RPBE//r2SCAN+rVV10 predicts that the etch step (*O)SiF3 + H2O(g) + H2O(g) → *OH + H2O(g) + SiF3(OH)(g) (H2O breaking the last Si-O back bond, with a second H2O as the proton's relay; once the site has reacted with 2 HF) on amorphous SiO<sub>2</sub> with a surface OH density of 4.1 nm⁻² (reaction site: Si, initial bonds to F: 1.56, 1.57 and 1.57 Å, to O: 1.60 Å, bond broken: 1.60 Å, cell area: 1.45 nm²) (remark: not checked against measurements; one patch of a glass that a learned potential made; one site of one small amorphous model; the surface is metastable, as it has a lower form) has a co-adsorption energy of the two reactant molecules (negative if bound) of -0.19 eV, an overall reaction energy (isolated reactants to isolated products) of -0.13 eV, an energy change on forming the adsorbed products from the separated reactants of -0.07 eV and an energy cost of releasing both volatile products from the surface into the gas phase of -0.06 eV. RPBE//r2SCAN+rVV10 gives the etch step (*Si)2(*SiH)Si(OH) + H2O(g) + H2O(g) → (*Si)2Si(OH)2 + *SiH2 + H2O(g) (H2O breaking the Si-Si dimer bond, with a second H2O as the proton's relay) on Si(100)-(2×1), with one OH and one H on each dimer, and every OH on the same side of the row (1.18 nm² cell) (remark: not checked against measurements) a co-adsorption energy of both molecules before reaction (negative if bound) of -0.65 eV, an overall reaction energy, separated reactants to separated products of -0.29 eV, an energy of the adsorbed product state with respect to the separated reactants of -0.23 eV and an energy of the desorbed gaseous product relative to its adsorbed state of -0.06 eV.